{"compound": "MoW3Se3Te5", "space_group": "Cm", "system": "Nb-for-W substitution (site 2 of 3), 1 out of 6", "method": "HSE06", "remark": "doubtful", "net spin magnetization integrated over the cell [μ_B]": 0.000, "maximum local spin moment [μ_B]": 0.000}
{"compound": "Cd2Rb2OSe2", "space_group": "C2/m", "system": "neutral Cd vacancy, 28-atom simulation cell", "method": "GAM", "remark": "doubtful: the moment doesn't fit the electron count, so bands are partly filled on this k-mesh", "net spin magnetization integrated over the cell [μ_B]": 1.326, "maximum local spin moment [μ_B]": 0.518}
{"compound": "Y2Si2O7", "space_group": "P21/m", "system": "Ga substituting for Si (site 1 of 2), 1 in 8", "method": "r2SCAN", "net spin magnetization integrated over the cell [μ_B]": 1, "maximum local spin moment [μ_B]": 0.146}
{"compound": "beta-NaFeO2-type MgSiN2", "system": "Zn-for-Si substitution, 1 out of 8", "method": "PBEsol", "net spin magnetization integrated over the cell [μ_B]": 2, "maximum local spin moment [μ_B]": 0.313}
{"compound": "chalcopyrite AgInS2", "space_group": "I-42d", "system": "Se substituting for In, 1 in 8", "method": "vdW-DF-cx", "remark": "doubtful", "net spin magnetization integrated over the cell [μ_B]": 0.329, "maximum local spin moment [μ_B]": 0.103}
{"compound": "WSrO4", "space_group": "C2/c", "system": "Ta-for-Sr substitution, 1 out of 4", "method": "PBEsol", "net spin magnetization integrated over the cell [μ_B]": 0.999, "maximum local spin moment [μ_B]": 0.270}
{"compound": "Al3In2P5", "space_group": "Cm", "system": "neutral P vacancy (site 3 of 5), 30-atom simulation cell", "method": "r2SCAN", "net spin magnetization integrated over the cell [μ_B]": 0.999, "maximum local spin moment [μ_B]": 0.117}
{"compound": "NiAs-type MgTe", "space_group": "P63/mmc", "system": "Ge substituting for Te, 2.78% Ge", "method": "EV93", "net spin magnetization integrated over the cell [μ_B]": 2.009, "maximum local spin moment [μ_B]": 0.483}